When palladium at a substitutional site in cubic diamond (carbon) (charge +1, spin 1/2, about C3v symmetry, nucleus: C with 3 C at 1.48 to 1.51 Å and 1 Pd at 1.85 Å, 3.11 Å from the atom with the most spin, mean of 3 alike) is calculated with DFT-HSE06, the principal ¹³C hyperfine value (smallest in size) is -0.50 MHz, the principal ¹³C hyperfine value (middle in size) is -0.94 MHz, the principal ¹³C hyperfine value (largest in size) is 10.0 MHz and the core-polarization part of the isotropic ¹³C hyperfine coupling is -3.36 MHz.

We ran r2SCAN+rVV10 on an N atom (in C2H9N2Si; bonded to 2 C and Si; accepting an H bond from O) of the adsorbed product of the step O-SiH(NMe2)2* + NH3 → O-SiH(NH2)(NMe2)* + HNMe2 (earlier: SiH(NMe2)3 binds at O-H and loses NMe2 as HNMe2) on α-cristobalite SiO2(101) slab with single (Q3) silanols at a coverage of 4.9 nm⁻² (coverage 0.61 per nm²) (remark: the product may have lower forms) and found that its shortest bond length N-C is 1.46 Å, its longest bond length N-C is 1.47 Å, its bond length N-Si is 1.73 Å, its hydrogen-bond length from H to its acceptor (accepted from O) is 1.99 Å and its height above the adsorbate-free surface's top heavy atom is 1.6 Å.

When an O atom (bonded to 2 In and 1 Zn at 1.91 to 2.26 Å) in amorphous oxide of In and Zn in the atomic ratio 2:1 (defect-free, quenched sample 4) is calculated with HSE06 on r2SCAN geometries (remark: such values missed their lab check; a learned potential made the glass), the quadrupole coupling C_Q of ¹⁷O is 3.81 MHz.

When the reaction AlH3(N(CH3)3)* → AlH3* + N(CH3)3* on Al-terminated Ni2Al3(10-11) is calculated with rev-vdW-DF2 (remark: this method missed its lab check; the barrier may be too low, as DFT didn't follow the whole path), the activation barrier from the adsorbed reactant is 1.03 eV and the energy of the transition state relative to the gas-phase reactant is -1.05 eV.

When CH3C(C)NC(ads) on (Al,Co)-terminated CoAl(110) with AlCl(ads) already present at 3.3 nm⁻² (0.91 nm² cell) is calculated with RPBE//rev-vdW-DF2 (remark: the same calculation in rev-vdW-DF2 missed its lab check on clean surfaces; the program warned about an electronic state), the change in adsorption energy from the clean surface (positive if weaker) is 0.11 eV.

When As substituting for Si at the coincidence interface of Si-terminated CoSi2(111) with N-terminated wurtzite AlN(000-1) (most stable site, one solute atom per 1.10 nm², matched at 9:13 surface cells, rotated by 13.9°, AlN strained by 0.7% and 0.7%) is calculated with DFT-r2SCAN (remark: an idealized interface, with no sites tried inside the AlN), the shortest As-Co distance from the solute is 2.34 Å, the shortest As-Si distance from the solute is 2.70 Å, the Bader charge of the As solute is -0.20 e and the Voronoi volume of the As solute is 16.1 Å³.

We ran optB88-vdW//rev-vdW-DF2 on Cu(Me-amd) adsorbed on Al/Cu-terminated η2-CuAl(001) (axes b < c < a) (Me-amd: N,N'-dimethylacetamidinate) (remark: the same calculation in rev-vdW-DF2 missed its lab check on binding energies) and found that its harmonic free energy of adsorption at 10 Pa (200 °C) is -2.98 eV, its harmonic free energy of adsorption at 10 Pa (300 °C) is -2.66 eV and its harmonic free energy of adsorption at 10 Pa (400 °C) is -2.34 eV.

When gaseous Ti(C5Me5)H3⁻ (doublet, anion of: trihydrido(pentamethylcyclopentadienyl)titanium) is calculated with ωB97X-D3(BJ), the Hirshfeld charge on the Ti atom is 0.09 e, the Hirshfeld charge on the pentamethylcyclopentadienyl ligand is -0.40 e, the least positive Hirshfeld charge on one lone H on the central Ti is -0.26 e, the most positive Hirshfeld charge on one lone H on the central Ti is -0.22 e, the Hirshfeld spin population on the Ti atom is 0.89 and the Hirshfeld spin population on the pentamethylcyclopentadienyl ligand is 0.09.

We ran HSE06 on r2SCAN geometries on an O atom (bonded to 3 Ga at 1.86 to 1.95 Å) in amorphous Ga2O3 (a-Ga2O3) (defect-free, quenched sample 7) (remark: such values missed their lab check; a learned potential made the glass) and found that its quadrupole coupling C_Q of ¹⁷O is 5.22 MHz.

We ran harmonic transition-state theory on RPBE//rev-vdW-DF2 on the reaction SiH4* → SiH3* + H* on Si-terminated NbSi2(10-12) precovered with 7.8 CH3O per nm² (1.53 nm² cell) (remark: the surface itself rearranges; the layer rearranges into a higher form than its reference, and a lower one may exist; no saddle was found on the path) and found that its log10 of the backward rate constant in s⁻¹ (300 °C, per site at unit coverages) is 9.4 and its log10 of the reaction probability per collision from the gas (300 °C, if the layer doesn't block it) is -15.4.

We ran LAK on r2SCAN geometries on AlSb (F-43m) with Si on 3.12% of the Sb sites (5.4×10²⁰ cm⁻³) (periodic array of neutral dopants, at the undoped r2SCAN+rVV10 lattice, no spin-orbit coupling) (remark: not checked against measurements) and found that its Fermi level below the valence band edge (undoped host with as many holes in jellium) is 0.180 eV.

When a single B atom adsorbed on Nb(110) is calculated with r2SCAN+rVV10 (remark: the adatom is metastable, as it's lower once it enters or rearranges the surface), the distance to the nearest Nb atom (at its lowest site) is 2.13 Å, the height above the clean surface's outermost atom (at its lowest site) is 0.43 Å, the Bader charge (at its lowest site) is -1.34 e and the magnitude of its Hirshfeld spin moment (at its lowest site) is 0.00 μB.